Computed values

Compound; System; Theory; Remark; Result
amorphous In-Ga oxide (In:Ga = 1:5); O atom (bonded to 3 Ga at 1.84 to 1.91 Å), defect-free, quenched sample 4; r²SCAN; "such values missed their lab check; a learned potential made the glass"; "C_Q(¹⁷O) 5.93 MHz; electric field gradient asymmetry parameter 0.35"
In-Ga-O in the amorphous phase (In:Ga at. ratio 3:1); "O atom (bonded to 2 In and 2 Ga; 3.31 Å from the defect) at an O vacancy (charge 0; the missing O was bonded to 2 In and 1 Ga; nearest metals In at 1.9 Å, In at 2.1 Å, Ga at 2.1 Å, In at 3.4 Å and In at 3.5 Å)"; LAK on r2SCAN geometries; "such values missed their lab check; a learned potential made the glass; it may ionize in a larger cell"; C_Q(¹⁷O) 2.99 MHz
amorphous In-Ga-Zn-O (In:Ga:Zn = 3:1:1); "O atom (bonded to 3 In and 1 Zn; 3.74 Å from the defect) at an O vacancy (charge +2; the missing O was bonded to 3 In; nearest metals In at 2.4 Å, In at 2.5 Å, In at 3.0 Å, Zn at 3.1 Å and In at 3.2 Å)"; HSE06 on r2SCAN geometries; "such values missed their lab check; a learned potential made the glass"; C_Q(¹⁷O) 2.34 MHz
In-Zn-O in the amorphous phase (In:Zn at. ratio 1:2); "O atom (bonded to 1 In and 3 Zn; 2.67 Å from the defect) at an O vacancy (charge +2; the missing O was bonded to 2 In and 1 Zn; nearest metals In at 2.1 Å, Zn at 2.2 Å, In at 2.3 Å, Zn at 2.6 Å and Zn at 3.2 Å)"; HSE06 on r2SCAN geometries; "such values missed their lab check; a learned potential made the glass"; C_Q(¹⁷O) -2.97 MHz
amorphous In-Ga-Zn-O (In:Ga:Zn = 1:2:1); "O atom (bonded to 2 In and 2 Zn; 2.67 Å from the defect) at interstitial H (charge -1; as a hydroxyl; nearest metals Ga at 2.5 Å, Ga at 2.5 Å, Ga at 2.8 Å, In at 2.8 Å and In at 3.0 Å)"; r²SCAN; "such values missed their lab check; a learned potential made the glass; it may ionize in a larger cell; metals trap two of the electrons, and in HSE06 such forms are almost never as stable as charge +1; includes a lasting rearrangement of the glass"; "C_Q(¹⁷O) 3.05 MHz; electric field gradient asymmetry parameter 0.86"
amorphous In-Ga-Zn-O (In:Ga:Zn = 1:4:1); "O atom (bonded to 3 Ga; 3.68 Å from the defect) at an O vacancy (charge +2; the missing O was bonded to 3 Ga; nearest metals Ga at 1.7 Å, Ga at 2.3 Å, Ga at 2.3 Å, Ga at 3.4 Å and Ga at 3.6 Å)"; LAK on r2SCAN geometries; "such values missed their lab check; a learned potential made the glass"; C_Q(¹⁷O) 3.39 MHz
amorphous Ga-Zn oxide (Ga:Zn = 2:1); O atom (bonded to 3 Ga at 1.81 to 2.13 Å), defect-free, quenched sample 7; r²SCAN; "such values missed their lab check; a learned potential made the glass; the sign means little, as η is near 1"; "C_Q(¹⁷O) -3.91 MHz; electric field gradient asymmetry parameter 0.97"
amorphous In-Ga-Zn-O (In:Ga:Zn = 3:2:1); "O atom (bonded to 3 In and 1 Ga; 2.81 Å from the defect) at an O vacancy (charge +2; the missing O was bonded to 2 In and 1 Ga; nearest metals Ga at 2.1 Å, In at 2.4 Å, In at 2.4 Å, In at 3.5 Å and Ga at 3.7 Å)"; LAK on r2SCAN geometries; "such values missed their lab check; a learned potential made the glass; the sign means little, as η is near 1"; C_Q(¹⁷O) -2.34 MHz
amorphous In-Ga-Zn-O (In:Ga:Zn = 2:3:1); "O atom (bonded to 2 In and 1 Ga; 3.89 Å from the defect) at an O vacancy (charge +2; the missing O was bonded to 4 In; nearest metals In at 2.0 Å, In at 2.3 Å, In at 2.3 Å, In at 2.4 Å and Ga at 3.8 Å)"; r²SCAN; "such values missed their lab check; a learned potential made the glass; includes a lasting rearrangement of the glass"; "C_Q(¹⁷O) 5.05 MHz; electric field gradient asymmetry parameter 0.20"
Ga-Zn-O in the amorphous phase (Ga:Zn at. ratio 5:1); "O atom (bonded to 1 Ga and 2 Zn; 3.15 Å from the defect) at interstitial H (charge +1; as a hydroxyl; nearest metals Ga at 2.4 Å, Ga at 2.4 Å, Ga at 2.5 Å, Ga at 2.9 Å and Zn at 3.1 Å)"; r²SCAN; "such values missed their lab check; a learned potential made the glass"; "C_Q(¹⁷O) 4.90 MHz; electric field gradient asymmetry parameter 0.65"
Ga-Zn-O in the amorphous phase (Ga:Zn at. ratio 1:5); "O atom (bonded to 1 Ga and 2 Zn; 1.59 Å from the defect) at interstitial H (charge -1; as a hydroxyl; nearest metals Zn at 2.4 Å, Ga at 2.4 Å, Zn at 2.5 Å, Zn at 2.7 Å and Zn at 2.7 Å)"; HSE06 on r2SCAN geometries; "such values missed their lab check; a learned potential made the glass; metals trap two of the electrons, and in HSE06 such forms are almost never as stable as charge +1; includes a lasting rearrangement of the glass"; C_Q(¹⁷O) 4.08 MHz
In-Ga-O in the amorphous phase (In:Ga at. ratio 1:2); "O atom (bonded to 4 In; 3.25 Å from the defect) at interstitial H (charge +1; as a hydroxyl; nearest metals Ga at 2.3 Å, In at 2.4 Å, In at 2.6 Å, Ga at 2.7 Å and In at 2.9 Å)"; HSE06 on r2SCAN geometries; "such values missed their lab check; a learned potential made the glass"; C_Q(¹⁷O) -3.12 MHz
amorphous In-Ga-Zn-O (In:Ga:Zn = 1:3:6); "O atom (bonded to 1 Ga and 2 Zn; 2.75 Å from the defect) at an O vacancy with one H 2.5 Å away (charge -1; as H on metal; the missing O was bonded to 1 Ga and 2 Zn; the metals nearest to the vacant site are Zn at 1.3 Å, Ga at 1.7 Å, Ga at 2.8 Å, Zn at 2.9 Å and Zn at 3.4 Å)"; r²SCAN; "such values missed their lab check; a learned potential made the glass; metals trap two of the electrons, and in HSE06 such forms are almost never as stable as charge +1"; "C_Q(¹⁷O) 5.33 MHz; electric field gradient asymmetry parameter 0.12"
amorphous Ga-Zn oxide (Ga:Zn = 1:2); "O atom (bonded to 1 Ga and 3 Zn; 3.09 Å from the defect) at an O vacancy holding one H (charge +1; as H on metal; the missing O was bonded to 4 Zn; nearest metals Zn at 1.7 Å, Zn at 1.9 Å, Zn at 2.1 Å, Zn at 2.4 Å and Zn at 3.4 Å)"; LAK on r2SCAN geometries; "such values missed their lab check; a learned potential made the glass"; C_Q(¹⁷O) 2.08 MHz
In-Zn-O in the amorphous phase (In:Zn at. ratio 1:5); O atom (bonded to 2 In and 2 Zn at 2.00 to 2.21 Å), pristine structure from quench run 5; HSE06 on r2SCAN geometries; "such values missed their lab check; a learned potential made the glass"; C_Q(¹⁷O) 2.42 MHz
In-Zn-O in the amorphous phase (In:Zn at. ratio 1:1); "O atom (bonded to 2 In and 2 Zn; 3.26 Å from the defect) at an O vacancy (charge +2; the missing O was bonded to 2 In and 2 Zn; nearest metals Zn at 2.1 Å, Zn at 2.2 Å, In at 2.3 Å, In at 2.8 Å and In at 3.3 Å)"; r²SCAN; "such values missed their lab check; a learned potential made the glass"; "C_Q(¹⁷O) -2.78 MHz; electric field gradient asymmetry parameter 0.73"
amorphous In-Ga-Zn-O (In:Ga:Zn = 1:3:2); "O atom (bonded to 1 In, 1 Ga and 2 Zn; 2.93 Å from the defect) at an O vacancy holding two H (charge 0; as two H on metals; the missing O was bonded to 2 Ga and 2 Zn; nearest metals Zn at 1.9 Å, Ga at 2.0 Å, Ga at 2.1 Å, Zn at 2.4 Å and Zn at 3.4 Å)"; r²SCAN; "such values missed their lab check; a learned potential made the glass"; "C_Q(¹⁷O) 4.11 MHz; electric field gradient asymmetry parameter 0.21"
a-In₂O₃; "O atom (bonded to 4 In; 2.50 Å from the defect) at interstitial H (charge -1; as a hydroxyl; nearest metals In at 2.5 Å, In at 2.6 Å, In at 2.6 Å, In at 2.7 Å and In at 3.0 Å)"; LAK on r2SCAN geometries; "such values missed their lab check; a learned potential made the glass; it may ionize in a larger cell; metals trap two of the electrons, and in HSE06 such forms are almost never as stable as charge +1; includes a lasting rearrangement of the glass"; C_Q(¹⁷O) -1.87 MHz
amorphous In-Ga-Zn-O (In:Ga:Zn = 1:1:2); "O atom (bonded to 1 In, 1 Ga and 2 Zn; 3.09 Å from the defect) at an O vacancy (charge 0; the missing O was bonded to 2 In and 2 Zn; nearest metals Zn at 1.6 Å, In at 1.9 Å, In at 2.4 Å, Zn at 2.6 Å and Ga at 3.3 Å)"; HSE06 on r2SCAN geometries; "such values missed their lab check; a learned potential made the glass"; C_Q(¹⁷O) -1.93 MHz
amorphous In-Zn oxide (In:Zn = 2:1); "O atom (bonded to 3 In and 1 Zn; 2.63 Å from the defect) at an O vacancy holding one H (charge +1; as H on metal; the missing O was bonded to 4 In and 1 Zn; nearest metals Zn at 2.1 Å, In at 2.3 Å, In at 2.3 Å, In at 2.5 Å and In at 2.7 Å)"; r²SCAN; "such values missed their lab check; a learned potential made the glass; the sign means little, as η is near 1"; "C_Q(¹⁷O) 1.13 MHz; electric field gradient asymmetry parameter 0.94"
a-Ga₂O₃; "O atom (bonded to 3 Ga; 3.19 Å from the defect) at interstitial H (charge +1; as a hydroxyl; nearest metals Ga at 2.4 Å, Ga at 2.4 Å, Ga at 2.5 Å, Ga at 2.5 Å and Ga at 2.6 Å)"; r²SCAN; "such values missed their lab check; a learned potential made the glass"; "C_Q(¹⁷O) 5.02 MHz; electric field gradient asymmetry parameter 0.79"
In-Ga-O in the amorphous phase (In:Ga at. ratio 2:1); O atom (bonded to 2 In and 1 Ga at 1.92 to 2.13 Å) (the lower in coupling of 2 such), pristine structure from quench run 3; HSE06 on r2SCAN geometries; "such values missed their lab check; a learned potential made the glass"; C_Q(¹⁷O) 4.97 MHz
amorphous In-Zn oxide (In:Zn = 5:1); O atom (bonded to 3 In and 1 Zn at 2.06 to 2.25 Å), defect-free, quenched sample 5; HSE06 on r2SCAN geometries; "such values missed their lab check; a learned potential made the glass"; C_Q(¹⁷O) -3.85 MHz
amorphous In-Ga-Zn-O (In:Ga:Zn = 5:1:6); "O atom (bonded to 1 Ga and 3 Zn; to 1 Ga and 2 Zn without the defect; 3.43 Å from the defect) at interstitial H (charge -1; as a hydroxyl; nearest metals In at 2.7 Å, Zn at 2.7 Å, Ga at 2.8 Å, Zn at 2.8 Å and Zn at 3.3 Å)"; LAK on r2SCAN geometries; "such values missed their lab check; a learned potential made the glass; it may ionize in a larger cell; metals trap two of the electrons, and in HSE06 such forms are almost never as stable as charge +1; the sign means little, as η is near 1"; C_Q(¹⁷O) -2.98 MHz